DFT results

ordered Si0.5Ge0.375Sn0.125 (P3m1, trigonal) was studied in PET-MAD-S 1.6 (machine-learned potential), where its volume equals 22.7 Å³ per atom.
HfVO4 (P21) was studied in PET-OMat-S (machine-learned potential), where its volume equals 10.6 Å³ per atom.